WSSe in R3m, two-dimensional crystal, 1 layer by SCAN (remark: doubtful) => electron affinity 4.14 eV
(10-10)-oriented CdS surface in P63mc, 10.9 Å film by TPSS => electron affinity 4.44 eV [lab value: CdS (wurtzite, P63mc): electron affinity 4.73 eV]
(100)-oriented θ-Al2O3 surface, 5.7 Å film by PBE+D3(BJ) => electron affinity 2.78 eV [lab value: Al2O3 (phase not stated): electron affinity 1.92 eV]
(0001)-oriented Na3As-type Rb3Sb surface, 5.6 Å film by HSE06@PBE => electron affinity 1.63 eV [lab value: Rb3Sb (cubic): electron affinity 1.2 eV (p-type)]
ZrSSe in P3m1, two-dimensional crystal, 3 layers by DFT (LDA) (remark: doubtful) => electron affinity 5.62 eV
(11-20)-oriented Si3Ge2Sn surface in P3m1, 6.0 Å film, hydrogen-capped by DFT-PBEsol => electron affinity 3.34 eV
ordered In0.125Ga0.875Se, two-dimensional crystal by PBE0@PBE => electron affinity 3.19 eV
(010)-oriented SiGe2N4 surface in P21/m, 6.0 Å film by DFT-PBEsol => electron affinity 4.79 eV
ordered Mg0.5Zn0.5O, (110)-oriented slab, about 8 Å thick ({100} on the underlying cubic axes), with Sn for the outermost Zn by DFT-PBEsol => electron affinity 2.82 eV
(110)-oriented TiPtSi surface in F-43m, 10.4 Å film by DFT-PBE => electron affinity 4.05 eV
(001)-oriented Mg2ZnO3 surface in Immm, 4.5 Å film by DFT-PBE => electron affinity 3.52 eV
(11-20)-oriented Al2NP surface in R3m, 3.4 Å film by DFT (r2SCAN) => electron affinity 2.99 eV
(110)-oriented SiSe2 surface in I-42d, 8.5 Å film by WC => electron affinity 4.22 eV
Na2S in Pnma, (001) surface, 12.5 Å film by PBE+D4 => electron affinity 1.99 eV
(11-20)-oriented ferroelectric LiTaO3 surface, 5.1 Å film by DFT-PBE => electron affinity 2.47 eV
Bi2Te3 in R-3m, two-dimensional crystal, 1 layer by vdW-DF-cx => electron affinity 4.26 eV [lab value: Bi2Te3 (R-3m): electron affinity 5.2 eV]
(100)-oriented Ga2AlAsSb2 surface in Imm2, 8.5 Å film by revPBE => electron affinity 3.89 eV
Sn2SeTe in R-3m, (11-20) surface, 8.8 Å film by DFT (LDA) => electron affinity 4.24 eV
Hf2ZrSeS5, sheet by DFT (r2SCAN) => electron affinity 5.14 eV
(11-20)-oriented In2GaSb3 surface in P3m1, 6.8 Å film by DFT (LDA) => electron affinity 4.57 eV
(0001)-oriented alpha-quartz SiO2 surface, 7.3 Å film by DFT (r2SCAN) => electron affinity 4.61 eV [lab value: SiO2 (amorphous): electron affinity 0.9 eV (298 K)]
SiSSe in P3m1, sheet, 2 layers by r2SCAN+rVV10 (remark: doubtful) => electron affinity 4.92 eV
ZnSnAsSb in R3m, (11-20) surface, 10.6 Å film by BLYP => electron affinity 4.18 eV
K2Na3Cl5 in I4/mmm, (100) surface, 4.2 Å film by DFT (r2SCAN) => electron affinity 1.21 eV
Sn5C4Ge in R3m, (11-20) surface, 7.5 Å film by DFT (r2SCAN) => electron affinity 4.16 eV
ordered CdI1.5Cl0.5 in R-3m, two-dimensional crystal, 3 layers by r2SCAN+D3(BJ) => electron affinity 4.16 eV
HfSiC2 in R3m, (11-20) surface, 6.6 Å film by DFT-PBEsol => electron affinity 3.05 eV
Ga3NPAs in Cm, (010) surface, 7.3 Å film by DFT-PBEsol => electron affinity 3.86 eV
(11-20)-oriented ordered Cd0.5Hg0.5Se surface in P3m1, 6.5 Å film by DFT-PBEsol => electron affinity 4.31 eV
wurtzite ZnSe in P63mc, (11-20) surface, 10.1 Å film by DFT-PBE => electron affinity 3.88 eV [lab value: ZnSe (F-43m): electron affinity 4.09 eV (approximate value)]
(100)-oriented Na3BiO4 surface in I-42m, 5.2 Å film by DFT-PBE => electron affinity 4.16 eV
(110)-oriented Cs2TiCl4Br2 surface in Imm2, 12.0 Å film by DFT-PBE => electron affinity 4.39 eV